Calculated properties

DFT-PBEsol gives Na2AuCoO4 in Cm (remark: doubtful: it relaxed to a cell whose proportions differ from the given one's by over 8%) a hole mass (harmonic mean over directions) of 4.228 m_e, a shear modulus (Hill average) of 18.41 GPa, a Young's modulus (Hill average) of 48.94 GPa, a largest spin moment on one atom of 1.453 μB, a Poisson's ratio (Hill average) of 0.329 and a longitudinal speed of sound in a polycrystal of 3.647 km/s. DFT (LDA) predicts that La2YAlN in P4/mmm has a density of states within about 0.4 eV of the Fermi level of 0.557 states/eV per atom, a shear modulus (Hill average) of 50.09 GPa, a Young's modulus (Hill average) of 124.7 GPa, a highest zone-centre vibration of the computed cell of 383.7 cm⁻¹, a Poisson's ratio (Hill average) of 0.245 and a longitudinal speed of sound in a polycrystal of 5.074 km/s. DFT-r2SCAN predicts that MgScPt in Cmcm (ε_biax = -1.5% in the (001) plane) has a lattice constant a of 4.262 Å, a lattice constant b of 9.113 Å, a lattice constant c of 5.670 Å, a density of 7.973 g/cm³, a mean distance to the nearest neighbour of 2.741 Å and a shortest distance from Pt to its first shell of neighbours of 2.737 Å. DFT-HSE06 gives Al4N3P in Pm (ε_biax = -1.5% in the (001) plane) a computed smallest direct gap of 1.350 eV, an energy relative to the unstrained cell of 5.479 meV/atom and a mean in-plane stress, positive in tension of -4.761 GPa. HSEsol predicts that Rb4SnP2 in R-3m (remark: without LO-TO splitting) has a highest zone-center phonon of 338 cm-1. DFT-PBEsol predicts that TiGeO4 in I-4m2 (ε_biax = -1% in the (001) plane) has a volume of 11.0 Å³/atom. vdW-DF gives Sr6GeO8 in Fm-3m (remark: doubtful: it includes the strain energy of another functional's geometry) a formation energy of -2.86 eV/atom. DFT-r2SCAN gives LiHg2TlSeS3 in Cm a density of 6.358 g/cm³, a mean distance to the nearest neighbour of 2.495 Å, a lattice constant a of 8.348 Å, a lattice constant b of 8.360 Å, a lattice constant c of 7.222 Å and a β of the conventional cell of 125.3 °. DFT-r2SCAN predicts that Y3Zr3SbAs5 in Cm has a formation energy of -1.46 eV/atom. DFT-PBEsol gives SnTiGe2Te2 in P4mm an elastic constant C33 of 106.0 GPa, an elastic constant C44 of 22.75 GPa, a Poisson's ratio (Hill average) of 0.318, a longitudinal speed of sound in a polycrystal of 3.980 km/s, a transverse speed of sound in a polycrystal of 2.057 km/s and an elastic Debye temperature of 245.1 K. DFT-r2SCAN gives Nb6IrNi in Pm-3 an electron-phonon coupling constant λ of 0.446 and an electrons' mean free path at 300 K of 3.102 nm. BEEF-vdW predicts that MoCo in P4/mmm (ε_biax = -2% in the (001) plane) has a volume of 12.7 Å³/atom. rev-vdW-DF2 gives fluorite-type SrCl2 in Fm-3m (-2.4% uniaxial strain along [110], other dimensions held) an energy relative to the unstrained cell of 2.987 meV/atom and a uniaxial stress, positive in tension of -1.413 GPa. DFT-r2SCAN gives gallium monoarsenide (GaAs) (ε = +3.6% along [111], all other strain components zero) a mean distance to the nearest neighbour of 2.473 Å, a shortest distance from As to its first shell of neighbours of 2.473 Å and a longest distance from As to its first shell of neighbours of 2.518 Å. PET-OMAD-S (machine-learned potential) gives InAl2N3 in Cmc21 a formation energy of -1.00 eV/atom. DFT (LDA) predicts that Sn5SSe3Te in R3m (+0.75% uniaxial strain parallel to [0001]) has a volume of 26.1 Å³/atom.